Computed values

Task: estimate the r²SCAN+rVV10 result for Au₃Cs₃Li₂Se₄ (space group P2/m).
Answer: magnetization M 0.0 μB/atom

Q: What does r2SCAN give for FeMn₂Sb₂ (space group P3m1)?
A: The max. atomic moment is 3.94 μ_B, the saturation magnetic polarisation Js is 0.00 T, the magnitude of the spin polarisation of the Fermi-level density of states is 0.0 % and the energy by which FM order is favored over the best competing order is -30 meV per magnetic atom.

Task: estimate the PBE result for CdGdPd (space group P6̄2m).
Answer: ρ 9.25 g/cm³, energy relative to competing phases -7 meV per atom, E_coh per atom 3.40 eV atom⁻¹ and Fermi-level density of states 0.90 per eV per atom

Q: What does PBE give for AgF₄ (space group R3̄m)?
A: The ρ is 3.19 g/cm³, the energy relative to competing phases is 38 meV per atom, the E_coh per atom is 2.22 eV atom⁻¹ and the Fermi-level density of states is 0.89 per eV per atom.

Task: estimate the r²SCAN+rVV10 result for BiSe₃Y (space group Pnma).
Answer: theoretical min. direct gap 1.75 eV

Task: estimate the r2SCAN result for Na2La3O(BO3)3 (space group Cm).
Answer: cell volume per atom 14 Å^3/atom

Task: estimate the r2SCAN result for Li₇O₆Pa (space group R3) (no spin).
Answer: theoretical min. direct gap 3.92 eV

Task: estimate the r²SCAN+D4 result for I₃Sb (space group P2₁/c).
Answer: magnitude of the lattice energy 87.0 kJ mol⁻¹